Q: What does SevenNet-l3i5 (machine-learned potential) give for Zr3IrPdIn3 [P-6]?
A: The shear modulus (Hill average) is 27.01 GPa, the Young's modulus (Hill average) is 75.04 GPa, the elastic constant C11 is 151.7 GPa, the elastic constant C12 is 93.02 GPa, the elastic constant C13 is 95.81 GPa and the elastic constant C33 is 141.5 GPa.